Calculated properties

InGaZnO₄ (amorphous, quench rate = 270 K/ps), O atom (neighbours Zn at 1.97 Å (which has 4 O), Zn at 1.97 Å (4 O), Zn at 2.05 Å (4 O), In at 2.20 Å (6 O)), sample 4, generated by quenching, no defect introduced, smeared by 1 eV, energy axis anchored to the peak position measured for ZnO; r2SCAN with half a core hole (remark: not checked against measurements; a learned potential made the glass); O K-edge XAS peak cross-section (1st of 3 peaks): 1.16 Mb; O K-edge XAS intensity at the top of peak 2 of 3 (as a cross section): 0.50 Mb; O K-edge XANES peak cross-section (peak 3 of 3): 0.51 Mb
amorphous SiO₂ film surface with an areal OH density of 4.1/nm², reaction [C2F3O2]* + Ru(tmm)(CO)3 → [C2F3O2]Ru(tmm)(CO)2* + CO (Ru(tmm)(CO)3 = tricarbonyl(trimethylenemethane)ruthenium) at a full inhibitor layer of CF3COOH (bound by CF3COOH + OH* → C2O2F3* + H2O; 3.4 per nm²), lateral cell area 1.45 nm², under 10 Pa of gas; transition-state theory on ωB97M-V//r2SCAN+rVV10 (remark: not checked against measurements; an unconfirmed saddle; one patch of a glass that a learned potential made; the slab has a lower form; with estimated vibrations); log10 of the net rate per site in s⁻¹ at 150 °C, ignoring competing reactions: -16.0; log10 of the net rate per site in s⁻¹ at 250 °C, ignoring competing reactions: -13.2; log10 of the net rate per site in s⁻¹ at 350 °C, ignoring competing reactions: -11.4